DFT results

r2SCAN+U gives Mg2FeTaO6 (P2_1/m, #11) an average Bader charge of Mg of 1.77 e, an average Bader charge of Fe of 1.95 e, an average Bader charge of Ta of 3.00 e and an average Bader charge of O of -1.41 e.
r2SCAN+U gives CaMn3(P2O7)2 (P2_1/c, #14) a magnetic moment of 0.2 Bohr magnetons per atom.
r2SCAN gives BaHfZn4 (P6/mmm, #191) a N(EF) of 0.55 per eV per atom.
r2SCAN gives Sc4FeIn (C2/c) a saturation magnetization of 0.086 T and a spin polarisation P(EF) of 6 %.